Co-Pt-Ni compound CoPt2Ni9 (space group P4/mmm) / WC / DOS within ~0.4 eV of E_F 1.414 states/eV per atom / spin polarization ratio near the Fermi energy -59.53 % / largest atomic spin magnetic moment 1.797 μB
MgCo6Ge3Si3 (space group P-6m2) / DFT (PBEsol) / DOS within ~0.4 eV of E_F 0.556 states/eV per atom
NiO, sheet, on the lattice of SnO / DFT (PBEsol) / DOS within ~0.4 eV of E_F 1.055 states/eV per atom / spin polarization ratio near the Fermi energy -30.39 % / largest atomic spin magnetic moment 0.568 μB
niobium tungsten molybdenum sulfide (NbW2MoS8) (space group P-6m2) / r2SCAN+rVV10 / DOS within ~0.4 eV of E_F 0.183 states/eV per atom